Relaxed structures from a DFT study of SiH3N(CH3)2 adsorbed on Si-terminated tetragonal MoSi2(112) precovered with 8.1 CO per nm²

They can include metastable forms and reference structures, such as a clean host or a free molecule. Learned potentials proposed many of the starting structures, and made any amorphous part.

A slab (C10Mo24O10Si60), relaxed in rev-vdW-DF2 with the first 48 atoms held:
104
Lattice="12.8556 0 0 -3.222 9.6417 0 0 0 27.5" pbc="T T F"
Si 3.178 3.18 6
Si 9.606 3.18 6
Si -0.039 6.394 6
Si 6.389 6.394 6
Si 3.172 9.608 6
Si 9.6 9.608 6
Si 5.609 2.397 6.673
Si 12.036 2.397 6.673
Si 2.392 5.611 6.673
Si 8.82 5.611 6.673
Si -0.825 8.825 6.673
Si 5.603 8.825 6.673
Mo 1.581 1.583 7.321
Mo 8.009 1.583 7.321
Mo 4.793 4.797 7.321
Mo 11.22 4.797 7.321
Mo 1.576 8.011 7.321
Mo 8.004 8.011 7.321
Si 3.982 0.769 7.968
Si 10.41 0.769 7.968
Si 0.765 3.983 7.968
Si 7.193 3.983 7.968
Si 3.977 7.197 7.968
Si 10.404 7.197 7.968
Si 3.196 3.199 8.641
Si 9.624 3.199 8.641
Si -0.02 6.413 8.641
Si 6.407 6.413 8.641
Si 3.191 9.627 8.641
Si 9.619 9.627 8.641
Mo 5.597 2.385 9.289
Mo 12.024 2.385 9.289
Mo 2.38 5.599 9.289
Mo 8.808 5.599 9.289
Mo -0.836 8.813 9.289
Mo 5.591 8.813 9.289
Si 1.57 1.571 9.937
Si 7.997 1.571 9.937
Si 4.781 4.785 9.937
Si 11.209 4.785 9.937
Si 1.564 7.999 9.937
Si 7.992 7.999 9.937
Si 4 0.787 10.609
Si 10.428 0.787 10.609
Si 0.784 4.001 10.609
Si 7.212 4.001 10.609
Si 3.995 7.215 10.609
Si 10.423 7.215 10.609
Mo 0.004 0.001 11.302
Mo 3.226 3.194 11.328
Mo 9.58 3.163 11.319
Mo -0.037 6.424 11.284
Mo 6.413 6.416 11.312
Mo 3.159 9.597 11.33
Si 8.901 5.541 11.812
Si -0.78 8.756 11.84
Si 5.587 2.374 11.922
Si 5.554 8.816 11.925
Si 11.979 2.373 12.024
Si 2.399 5.623 11.957
Si 1.522 1.777 12.51
Si 8.078 8.223 12.508
Si 4.841 4.804 12.636
Si 7.998 1.587 12.683
Si -1.61 4.837 12.65
Si 1.562 8.041 12.67
Mo 0.748 4.084 13.081
Mo 10.424 7.178 13.223
Mo 3.908 0.769 13.277
Mo 10.333 0.788 13.318
Mo 7.259 3.982 13.32
Mo 4.008 7.21 13.428
Si 6.387 0.131 13.871
Si 3.272 3.124 13.943
Si 9.817 3.26 13.866
Si 7.955 6.315 13.853
Si -0.125 6.389 13.894
Si -1.905 9.499 13.858
Si 6.292 8.067 14.352
Si 2.076 5.843 14.496
Si 5.569 2.514 14.587
Si 12.289 0.872 14.896
Si 5.56 5.462 14.911
C 2.027 4.048 14.99
C 3.75 0.029 15.146
C 9.438 0.919 15.106
Si -0.04 3.109 15.179
C 7.82 3.763 15.239
C 10.187 7.229 15.222
C 3.679 7.81 15.325
C 11.042 3.827 15.588
C 5.02 3.836 15.996
O 1.306 3.529 16.118
C 6.386 7.036 16.06
O 8.96 0.984 16.169
O 0.463 9.244 16.224
O 8.016 3.732 16.389
O 10.052 7.354 16.37
O 10.644 4.507 16.471
O 3.535 8.038 16.46
C 12.146 0.432 16.704
O 4.495 3.768 17.063
O 6.818 7.095 17.162
O 12.112 0.254 17.836
